{"compound": "wurtzite AlN alloyed with Mg and Si at 8.33% and 8.33% of the cation sites, respectively", "system": "(0001) film at 0% biaxial strain, one quasi-random Al40Mg4Si4N48 cell", "method": "r2SCAN+rVV10", "remark": "not checked against measurements", "longitudinal bulk acoustic wave velocity along the c axis, open circuit [km/s]": 10.94}